Simulation summary

We ran r2SCAN+rVV10 on a polar o-phase (Pca21) ZrO2 (110) film with 8 layers of metal ions and vacuum on both sides (polar axis c, with 1 H2O taken up on each face per 37 Å² cell) (remark: not checked against measurements) and found that its surface stress f along the 5.08 Å cell axis (f > 0 for tension) is -1.51 N/m, its surface stress in the in-plane direction orthogonal to the 5.08 Å edge of the surface cell (positive values tensile) is 0.94 N/m and its abs. shear surface stress (along the 5.08 Å cell axis) is 0.01 N/m.